## tribarium tungstate (Ba3WO6) (space group #148)
DFT-PBEsol results
static εr: 17

## Ti4CoIr3As4 (space group #215)
DFT-PBEsol results
remark: doubtful
static εr: 27

## BaSrNH (space group #8)
DFT-PBEsol results
static εr: 19

## Rb2CaZn2Se2S2 (space group #8)
r2SCAN+D4 results
static εr: 9